N on O's site next to Sr on Hf's site in HfO2 (Pca21) (charge 0, spin 1/2, on the O site with 3 Hf at a mean 2.10 Å, about C1 symmetry, nucleus: Sr with 7 O at 2.34 to 2.92 Å and 1 N at 2.71 Å, part of the defect, 2.71 Å from the atom with the most spin) was studied in HSE (remark: the electron may be partly the host's own; the isotropic part lacks core polarization), where its principal HFCC A(⁸⁷Sr), smallest in magnitude equals -0.20 MHz, its strontium-87 hyperfine tensor eigenvalue with the middle absolute value equals 0.72 MHz and its largest-magnitude principal value of the ⁸⁷Sr hyperfine tensor equals 0.91 MHz.